DFT results

At the DFT (r2SCAN) level, the (010) surface of Al5P3As2 in Imm2 (9.8 Å film) shows an electron affinity of 4.53 eV.
At the PET-MAD-S 1.6 (machine-learned potential) level, WGeSi in Cmmm, No. 65 shows an energy of formation of -0.06 eV per atom.